Computed values

compound	symmetry	system	functional	remark	result
TiGeSi(010)	Imm2	7.0-Å-thick slab	GGA-PBE	-	average nearest-neighbour interatomic distance 2.655 angstrom; slab thickness between the outermost nuclei 5.419 angstrom; closest atom–atom distance 2.610 angstrom
ZrTaC2	P4/mmm	(110) surface, 4.6 Å film	r²SCAN	-	work function 2.93 eV
Cd4ZnSe3S2	Cm	-	GGA-PBEsol	-	volume 25.4 Å³/atom
WMoS2Se2	P3m1	neutral S vacancy (site 1 of 4), 36-atom cell	PBE+D3(BJ)	-	average nearest-neighbor outward relaxation at the defect site 0.015 angstrom; maximum host-atom displacement 0.082 angstrom
Co2NiRhAg4Cu8	P4mm	-	LDA	doubtful: it includes the strain energy of another functional's geometry	ΔHf 0.23 eV per atom
Sn2GeSiO8	C2/m	neutral Ge-on-Sn antisite defect (Ge(Sn)), 36-atom supercell, referenced to the pure elements	MACE-MPA-0 (machine-learned potential)	-	formation energy E_f 0.04 eV
Li2MgZrO4	I-4m2	(100) surface, 8.4 Å film	r²SCAN	-	average nearest-neighbour interatomic distance 2.042 angstrom; slab thickness between the outermost nuclei 6.606 angstrom; closest atom–atom distance 1.984 angstrom
GeSiC2	R3m	neutral Ge-on-C antisite defect (Ge(C)) (next to 1 Ge and 3 Si), 28-atom supercell, referenced to the pure elements	r²SCAN	doubtful: it includes the strain energy of another functional's geometry	formation energy E_f 3.57 eV